ScAgTe₂ (11-20) in R3m, t_film = 4.2 Å / PBEsol / EA 4.02 eV
LiYI4 in P2/m, sheet, 1 layer / r2SCAN / EA 3.95 eV
PbFI in P4/nmm, sheet, 1 layer / LDA / EA 4.61 eV
Cd₃Zn₃S₄Se₂ (100) in C2, t_film = 12.1 Å / PBEsol / EA 4.20 eV
NbS3-I in P-1, sheet, 2 layers / HSE06+D3 / EA 4.12 eV
CdZn₃S₃Te (010) in Cm, t_film = 5.9 Å / PBEsol / EA 3.60 eV
CBiO₃, neutral C vacancy (V_{C}) in a sheet, 40-atom host supercell / HISS (remark: doubtful) / EA 5.17 eV
NiGaO₃ (100) in R-3, t_film = 8.2 Å / r2SCAN / EA 6.92 eV
HfSn₂PtSe₈, freestanding sheet / HSE06 / EA 4.67 eV
AuTlS₂ (100) in P4/mbm, t_film = 14.8 Å / HISS+SOC / EA 4.76 eV
TlBr in Cmcm, sheet, 2 layers / rev-vdW-DF2 / EA 2.94 eV
RaCa2Sb2 in P-3m1, (11-20) surface, 10.3 Å film / PBEsol / EA 2.61 eV
Sr₄CaO₅ (001) in I4/m, t_film = 10.1 Å / r2SCAN / EA 0.80 eV
PbBi2Po4 in R-3m, sheet, 2 layers / HSE06 / EA 4.41 eV
MgCdHgS₃, film with its surfaces parallel to the (010) planes, approximately 8 Å in thickness, {100}-oriented in the parent tetragonal frame, selenium in place of the outermost sulfur / r2SCAN / EA 4.20 eV
calcium molybdenum oxide (CaMoO₄) in I4₁/amd, (110) face, t_film = 10.4 Å / r2SCAN / EA 3.89 eV
Nb₂Mo₂S₃Se₅ in Cm, freestanding sheet, 2 ML / HSE06+D3(BJ) (remark: doubtful) / EA 5.77 eV
In₅P₄Sb, film with its surfaces parallel to the (010) planes, film thickness ~11 Å, {110}-oriented with respect to the parent cubic axes, As in place of the outermost P / HSEsol / EA 3.98 eV
CdZn₂SeTe₂ (100) in I-4m2, t_film = 10.7 Å / r2SCAN / EA 3.73 eV
MgS₂ (001) in Pa-3, t_film = 12.1 Å / LAK / EA 2.81 eV
NaLiBe₂P₂ (11-20) in P-3m1, t_film = 5.5 Å / LDA / EA 3.60 eV
zirconium titanate (ZrTiO₄) in I4₁md, (110) face, t_film = 7.1 Å / PBEsol / EA 4.87 eV
SrTe₃ (100) in P-42₁m, t_film = 7.8 Å / PBEsol+D3(BJ) / EA 4.21 eV
SrReO₃ (110) in C2/m, t_film = 15.6 Å / HSE06 / EA 2.35 eV
Cd3ZnTe4 in Pmc21, (010) surface, 15.6 Å film / r2SCAN / EA 3.82 eV
InGa₃Al₂P₆ (100) in C2, t_film = 11.7 Å / BEEF-vdW / EA 4.40 eV
indium orthovanadate-V (001), t_film = 4.9 Å / PBEsol / EA 5.45 eV
In₂Ga₄Te₅Se, neutral Te vacancy (V_{Te}) (site 5 of 5) in a sheet, 36-atom host supercell / HSE06 (remark: doubtful) / EA 3.64 eV
Sr₂Ti₂As₂OF₂ (100) in I4/mmm, t_film = 8.0 Å / r2SCAN+SOC / EA 2.46 eV
Ca2ZrSnS6 in P21/c, (010) surface, 3.5 Å film / PBEsol / EA 4.43 eV
indium(II) bromide (InBr₂) in Pnna, (001) face, t_film = 15.5 Å / HSE06 / EA 3.59 eV
YFBr₂ in Immm, freestanding sheet, 4 ML / r2SCAN / EA 3.62 eV